With r²SCAN+rVV10, we obtain for Cs6PbBr8 (#148) a zz component of the Cs electric-field-gradient tensor in its principal axis system of 3.07 ×10²¹ V/m², an asymmetry parameter of the electric field gradient at Cs of 0.63, a magnitude of the Cs quadrupole coupling constant of 0.255 MHz, a max. NQR freq. (Cs) of 0.052 MHz, a zz component of the Pb electric-field-gradient tensor in its principal axis system of 2.21 ×10²¹ V/m² and an asymmetry parameter of the electric field gradient at Pb of 0.00.

With r²SCAN, we obtain for Ir2NbSi (#63) an average Ir Bader charge of -1.30 e, an average Nb Bader charge of 1.53 e and an average Si Bader charge of 1.08 e.

With r²SCAN, we obtain for LuRu3B2 (P6/mmm) (remark: metallic, and in good metals electrons carry most of the heat) a bulk-to-shear modulus ratio of 2.14, a speed of sound (longitudinal) of 6.06 km/s, a S-wave velocity VS of 3.25 km/s, a Debye sound velocity vD of 3.63 km/s, a θD of 462 K and a lower limit of lattice thermal conductivity of 1.3 W/(m K).

Calculations on La2Ir3PdGe4 (P-4m2) with r²SCAN yield an imaginary part of the dielectric constant due to interband transitions at 3 eV of 11 and an imaginary part of the dielectric constant due to interband transitions at 5 eV of 9.2.